## interstitial O in amorphous In-Ga oxide (In:Ga = 3:1), at a site where it rests at charge 0 as a peroxide ion, with O bonded to In at 2.18 Å, In at 2.20 Å, In at 2.37 Å, and O bonded to Ga at 2.14 Å, In at 2.19 Å, Fermi level at the conduction band minimum, against ½O2
HSE06 (relaxed in HSE06) results
remark: a learned potential made the glass; not checked against measurements, and a related check on crystals missed; one site in one model
formation energy (charge -2): -0.04 eV

## an O vacancy with added 2 H near the interface of orthorhombic Hf0.5Zr0.5O2(100) on amorphous SiO2, 3.0 Å into the orthorhombic Hf0.5Zr0.5O2 from interface 1
TASK results
remark: one site in one model; shallow levels aren't counted; the passivant doesn't stay bonded at the defect; a nearby site is lower; a lower state of another sort isn't counted; its depth differs with its charge
stable charge with the Fermi level at the VBM of orthorhombic Hf0.5Zr0.5O2: 4 e
stable charge with the Fermi level at the CBM of orthorhombic Hf0.5Zr0.5O2: -2 e

## Mn at the Σ3(112)[1-10] symmetric tilt GB in fcc Ir, Ir-site substitution, solute areal density 1.38 nm⁻²
PBEsol + Landauer transport results
remark: the same calculation in r2SCAN missed its lab check on pure metals' clean boundaries; what a magnetic solute adds depends strongly on the functional; may not be converged
specific resistance of one spin channel alone (spin up): 1.17 fΩ m²
specific resistance of one spin channel alone (spin down): 1.27 fΩ m²

## α-cristobalite SiO2(101) surface with 4.9 single silanols/nm², etch step (*O)SiF2(CH3) + HF(g) + NH3(g) → *OH + NH3(g) + SiF3(CH3)(g) (HF breaking the last Si-O back bond, with NH3 as the proton's relay), 1.63 nm² supercell
r2SCAN+rVV10 results
remark: the saddle covers only a later part of the step; so low a frequency is only rough
lower bound on the transition state's imaginary frequency: 108 cm-1

## aqueous cleavage of the Ga-O bond of Ga(OH)2(H2O)-OZn(OH)(H2O)2 (a cluster model of an oxide of In, Ga, Zn or Sn, such as IGZO or ITO) by HF2⁻, 3 additional explicit water molecules, 1 M etchant, pathway in which the metal first binds the incoming group
ωB97M-V/SMD//B3LYP-D4 results
remark: this method missed its lab check; includes the metal's uptake of water; the metal may hold too few waters; forms with a further bridge, which can be much lower, were left out
Gibbs energy of the product complex relative to the separated reactants (25 °C): -12.7 kJ/mol

## amorphous indium gallium zinc oxide with an atomic ratio of In:Ga:Zn = 10:1:1, O atom (neighbours In at 2.06 Å (which has 5 O), In at 2.10 Å (5 O), In at 2.17 Å (5 O); 2.54 Å from the defect) at an O vacancy (charge 0; the missing O was bonded to 3 In and 1 Ga; nearest metals Ga at 1.5 Å, In at 2.2 Å, In at 2.2 Å, In at 2.8 Å and In at 3.6 Å)
DFT (r2SCAN) results
remark: not checked against measurements; a learned potential made the glass; the structure isn't a minimum in HSE06; includes a lasting rearrangement of the glass; with the core hole its sign may differ
initial-state O 1s binding-energy shift (relative to its element's mean in the defect-free film): 0.13 eV
initial-state O 1s binding-energy shift (relative to the same atom without the defect): 0.30 eV

## (1-102) face of alpha-phase Al2O3, hydroxylated to 4.1 terminally bound and 4.1 bridge-bonded OH per nm², Si atom (in C3H9Si; bonded to 3 C, and to O of the surface) of reacted SiMe3Cl (split into C3H9Si (on O) and Cl (on Al)), surface coverage 0.82 nm⁻²
HSE06 ΔSCF on r2SCAN+rVV10 geometries results
remark: not checked against measurements; other products may be lower
core-level Si 2p3/2 binding-energy shift (relative to Si bonded to 3 C and Cl in gaseous SiMe3Cl): -0.60 eV

## amorphous In-Zn oxide (In:Zn = 1:5), O atom (of a hydroxyl; neighbours Zn at 2.01 Å (which has 4 O), Zn at 2.14 Å (4 O), In at 2.49 Å (6 O); H at 0.976 Å; 0.98 Å from the defect) at interstitial H (charge +1; as a hydroxyl; nearest metals Zn at 2.4 Å, Zn at 2.4 Å, Zn at 2.6 Å, Zn at 2.6 Å and In at 2.7 Å)
LAK on r2SCAN geometries results
remark: such values missed their lab check; a learned potential made the glass
quadrupole coupling C_Q of ¹⁷O: -5.80 MHz
field-gradient asymmetry η: 0.03

## bare Si(001) slab with the (2×1) reconstruction, band of the Si-H stretch of SiH bonded to B, C and two Si (one mode per cell) at the reacting site after the step BH3(g) → BH2* + H* (at the two atoms of one dimer (bare Si and bare C)), 2.4 nm² supercell
r2SCAN+rVV10 results
remark: the product may have lower forms
mean length of the stretching bonds: 1.505 Å
Cartesian force constant between the bond's two atoms (along the bond): 14.7 eV/Å²

## NH2/NH-terminated a-Si3N4 (4.3 NH2 nm⁻², 4.3 NH nm⁻²), etch step (*N)Si(OH)3 + H2O(g) → *NH + Si(OH)4(g) (H2O breaking the last Si-N back bond, with a neighbouring group of the surface as the proton's relay; once the site has reacted with 2 H2O), at the silicon atom originally bound to oxygen at 1.62, 1.64 and 1.64 Å and to nitrogen at 1.75 Å, with the 1.75 Å bond being cleaved, 1.16 nm² slab model
transition-state theory on RPBE//r2SCAN+rVV10 results
remark: r2SCAN+rVV10 missed its lab check on barriers; its edge-sharing tetrahedra may be unusually reactive; one patch of a glass that a learned potential made; one site of one small amorphous model; the surface is metastable, as it has a lower form; this method's largest rise lies between other states
log10 of the rate of crossing the barrier in s⁻¹ (from the gas at 1 Torr, per free site, 25 °C): -11.9
log10 of the rate of crossing the barrier in s⁻¹ (from the gas at 1 Torr, per free site, 250 °C): -5.4
log10 of the rate of crossing the barrier in s⁻¹ (from the gas at 1 Torr, per free site, 600 °C): -1.8
log10 of the rate constant of crossing the barrier in s⁻¹ (from the adsorbed state, 25 °C): -4.0

## the aqueous oxidation of the Si-H bond of SiH(CH3)2-H (a cluster model of hydrogen-rich SiC or SiCO) by H2O2, 3 further explicit waters, etchant at 1 mol/L, one-step oxidation
ωB97M-V/C-PCM//B3LYP-D4 results
remark: this method missed its lab check; the change with temperature is unreliable
log10 of the Eyring rate per bond in s⁻¹ (80 °C, 1 mol/L of etchant): -10.9

## CH2C(O)CHCO* dissociation into CH2C(CH)O* and CO* on Pt(111)
rev-vdW-DF2 results
remark: this method missed its lab check
activation barrier from the adsorbed reactant: 0.91 eV

## reaction Co(CH3N(CH2)CH2CH2N(CH3)CH3)* → Co* + CH3N(CH2)CH2CH2N(CH3)CH3* on Al/Co-terminated CoAl(110) precovered with 2.2 I per nm², 0.91 nm² surface supercell
harmonic transition-state theory on r2SCAN+rVV10//rev-vdW-DF2 results
remark: the same calculation in rev-vdW-DF2 missed its lab check on clean surfaces' barriers; the energy of spin polarization is rev-vdW-DF2's; the barrier may be too high, as the path starts above the reactants' lowest state; only an estimate, as no saddle converged; the slab's lower magnetic state isn't used
log10 of the forward rate constant in s⁻¹ (200 °C): -6.0
log10 of the forward rate constant in s⁻¹ (300 °C): -2.7
log10 of the forward rate constant in s⁻¹ (400 °C): -0.4
log10 of the backward rate constant in s⁻¹ (300 °C, per site at unit coverages): 2.5

## single oxygen vacancy near the interface between (100)-oriented orthorhombic HfO2 and the amorphous Al2O3 beneath it, interface 2, 4.6 Å deep in orthorhombic HfO2, Hf coordination 3
hybrid DFT (HSE06) results
remark: one site in one model; this method missed its lab check
isotropic Hf-177 hyperfine coupling of the atom with the most spin (charge state +1): 196.8 MHz

## bare W(110) surface, reaction Me* → CH2* + H* (ligand's decomposition on a metal; following CH4 → Me* + H), surface cell area 1.13 nm²
transition-state theory on r2SCAN+rVV10 results
log10 of the rate constant of crossing the barrier in s⁻¹ (100 °C): 7.0
log10 of the rate constant of crossing the barrier in s⁻¹ (200 °C): 8.3
log10 of the rate constant of crossing the barrier in s⁻¹ (300 °C): 9.2
log10 of the rate constant of crossing the barrier in s⁻¹ (400 °C): 9.9

## Sb_Si substitutional defect at the coincidence-site-lattice interface of Si-terminated CoSi2(111) and Ti(0001), 0.86 nm² of interface per solute atom, supercell with 7:12 surface cells, rotation angle 10.9°, in-plane strains in Ti of -2.2% and -2.2%
DFT (r2SCAN) results
remark: this method missed its lab check; an idealized interface, with no sites tried inside the Ti; the partner has distorted; the fracture surfaces are metastable; the host has moments that may be an artifact; the interface was relaxed in a higher electronic state; the conductor would break within itself first
Rice-Wang change in the work of separation per solute atom (negative if embrittling) (solute on the Ti fracture surface): -2.01 eV
change in the work of separation per area (solute on the Ti fracture surface): -0.38 J/m²

## bixbyite scandium(III) oxide, magnesium-for-scandium substitution (Mg(Sc)), 24d Wyckoff site with 6 oxygen neighbors, average site–O distance 2.12 Å
DD-RSH-CAM results
remark: this charge state isn't settled
distance from the Mg atom to its nearest neighbour, O (charge +3): 2.02 Å
displacement of the Mg atom from the lattice site (charge +3): 0.21 Å

## amorphous indium gallium zinc oxide with an atomic ratio of In:Ga:Zn = 3:1:2, In atom (bonded to 6 O; 3.87 Å from the defect) at an O vacancy (charge 0; the missing O was bonded to 1 In and 2 Zn; nearest metals Zn at 1.7 Å, Zn at 1.8 Å, In at 1.8 Å, In at 3.2 Å and Ga at 3.5 Å)
HSE06 on r2SCAN geometries results
remark: such values missed their lab check, which had only other elements; a learned potential made the glass
quadrupole coupling C_Q of ¹¹⁵In: -113 MHz

## cubic indium(III) phosphide (F-43m), recoiling P atom, primary knock-on atom with 4 bonds to In, given 17.2 eV of kinetic energy roughly 3° from [110], 33° from head-on with a bonded neighbor, aimed 0.2 Å wide of the P atom 4.2 Å ahead, one 144-atom simulation at 0 K
RPBE on r2SCAN geometries results
remark: not checked against measurements
potential energy over the perfect crystal's (at the trajectory's highest frame): 12.09 eV

## bromellite (beryllia), gallium-for-beryllium substitution (Ga(Be)), defect charge -1, conc. 1E20 cm-3, w/o free-carrier scattering, directional avg.
PBEsol (partly with r2SCAN force constants) + T-matrix and Boltzmann transport results
remark: the same calculation in r2SCAN missed its lab check on dopants that give free carriers
lattice thermal conductivity at 300 K (with only the defect's mass change): 192 W/(m K)

## HCHO(ads) → HCO(ads) + H(ads) on Ru(0001) at a CH2CHCH2 precoverage of 2.9 nm⁻², 1.02 nm² surface supercell
harmonic transition-state theory on optB88-vdW//rev-vdW-DF2 results
remark: the same calculation in rev-vdW-DF2 missed its lab check on clean surfaces' barriers; an adsorbed state may be short-lived
log10 of the backward rate constant in s⁻¹ (300 °C, per site at unit coverages): 8.3

## wurtzite GaN (P63mc), B on Ga's site next to Ca on Ga's site, charge 0, Cs symmetry, local vibrational mode: the 3rd highest of 9, mostly of atoms other than the defect's B
RPBE at r2SCAN's lattice results
harmonic wavenumber: 825 cm-1

## zinc-blende GaAs (F-43m), As on Ga's site next to interstitial H, charge 0, spin 1/2, about C3v symmetry, nucleus: As with 1 H at 1.56 Å and 3 As at 2.52 Å, part of the defect, 2.52 Å from the atom with the most spin
hybrid DFT (HSE06) results
remark: this charge is never the stable one; the isotropic part lacks core polarization; in a test radical the isotropic part was over 25% off the all-electron value
principal ⁷⁵As hyperfine value (smallest in size): 2585 MHz
principal ⁷⁵As hyperfine value (middle in size): 2585 MHz
principal ⁷⁵As hyperfine value (largest in size): 2679 MHz

## Si0.5Ge0.5(100)-(2×1):H surface with one H bonded to each dimer atom, recoil ejection of H from the surface, H recoil at polar 25° from the outward normal, random open azimuth, H outermost with 1 H-Ge bond to the surface, 1.22 nm² slab cell, 0 K
r2SCAN+rVV10 on r2SCAN geometries results
remark: not checked against measurements
frozen-atom removal energy (to take neutral H far away with every atom frozen): 3.18 eV